Rb2Pb3O6 (C2/m) by DFT (r2SCAN) → hole eff. mass (4° from bc-plane normal) 5.3 m₀, m*_h,b 9.3 m₀, m* of holes at 4° from the c-axis 22 m₀
NaLiMgO₂ (sodium lithium magnesium oxide) (#156) by DFT (r2SCAN) → effective mass of holes in the a–b plane 2.2 m₀
La2AlVO6 (P21/c) by r²SCAN+U → effective hole mass along a direction 4° from the a axis 15 m₀, m*_h,b 16 m₀, valence-band hole effective mass at an angle of 4° to the reciprocal axis c* 21 m₀
YAgS₂ (yttrium silver sulfide) (#113) by DFT (r2SCAN) → effective mass of holes in the a–b plane 0.72 m₀, c-axis hole mass m_h,c 0.71 m₀
CuGa₂AsS₂ (#119) by DFT (r2SCAN) → effective mass of holes in the a–b plane 0.60 m₀, c-axis hole mass m_h,c 0.87 m₀
CsRbCaBr₄ (cesium rubidium calcium bromide) (#107) by r²SCAN+rVV10 → effective mass of holes in the a–b plane 6.0 m₀, c-axis hole mass m_h,c 2.6 m₀
HgMnS₂ (mercury manganese sulfide) (#166) by DFT (r2SCAN) → effective mass of holes in the a–b plane 0.30 m₀, c-axis hole mass m_h,c 0.87 m₀
Cs₂KBO₃ (#5) by DFT (r2SCAN) → m* of holes at 4° from the c-axis 15 m₀, m*_h,b 27 m₀, hole eff. mass (4° from bc-plane normal) 30 m₀
PbCd(SeO₄)₂ (#148) by DFT (r2SCAN) → effective mass of holes in the a–b plane 5.3 m₀, c-axis hole mass m_h,c 6.3 m₀
C₈H₁₃Cl₂N₅O₄Zn (#2) by r²SCAN+rVV10 → effective mass of holes at an angle of 4° to [011̄] 5.0 m₀, effective mass of holes at an angle of 18° to [011] 9.4 m₀
C₁₂H₁₂CaN₂O₈ (#14) by r²SCAN+rVV10 → m* of holes at 4° from the c-axis 9.5 m₀, hole eff. mass (4° from bc-plane normal) 22 m₀
Na6CoS4 (P63mc) by DFT (r2SCAN) → c-axis hole mass m_h,c 4.1 m₀
CaBi2Ta2O9 (C2/m) by DFT (r2SCAN) → m*_h,b 2.3 m₀, effective hole mass along a direction 3° from the a axis 2.3 m₀, valence-band hole effective mass at an angle of 3° to the reciprocal axis c* 10 m₀
AlPS₄ (aluminum thiophosphate) (#23) by r²SCAN+rVV10 → m*_h,b 1.5 m₀, m_h* along a 1.7 m₀, c-axis hole mass m_h,c 4.0 m₀
BaO₂ (barium peroxide) (#14) by DFT (r2SCAN) → m*_h,b 5.4 m₀, effective hole mass along a direction 6° from the a axis 8.4 m₀, valence-band hole effective mass at an angle of 6° to the reciprocal axis c* 10 m₀
YAlSe3 (Ama2) by r²SCAN+rVV10 → m_h* along a 0.90 m₀, m*_h,b 1.8 m₀, c-axis hole mass m_h,c 2.5 m₀
K2SbF6 (P42/mnm) by DFT (r2SCAN) → effective mass of holes in the a–b plane 7.8 m₀, c-axis hole mass m_h,c 12 m₀
Sr₃Lu₂O₆ (strontium lutetium oxide) (#139) by DFT (r2SCAN) → effective mass of holes in the a–b plane 1.4 m₀
beta-lead tellurite by DFT (r2SCAN) → effective mass of holes in the a–b plane 1.9 m₀, c-axis hole mass m_h,c 5.6 m₀
RaFe₂Se₄ (radium iron selenide) (#87) by r²SCAN+rVV10 → effective mass of holes in the a–b plane 3.3 m₀, c-axis hole mass m_h,c 0.72 m₀
K₂YAcSe₄ (potassium yttrium actinium selenide) (#10) by r²SCAN+rVV10 → effective hole mass along a direction 4° from the a axis 0.58 m₀, m*_h,b 0.91 m₀, valence-band hole effective mass at an angle of 4° to the reciprocal axis c* 2.9 m₀
CaAgSeF (P4/nmm) by DFT (r2SCAN) → effective mass of holes in the a–b plane 0.63 m₀
Sr₃Ir₂O₉ (strontium iridium oxide) (#167) by DFT (r2SCAN) → effective mass of holes in the a–b plane 7.0 m₀, c-axis hole mass m_h,c 1.8 m₀
RbBeBr₃ (rubidium beryllium bromide) (#12) by r²SCAN+rVV10 → effective hole mass m_h parallel to [101̄] 2.2 m₀, m*_h,b 3.8 m₀, valence-band hole effective mass at an angle of 25° to the reciprocal axis c* 6.3 m₀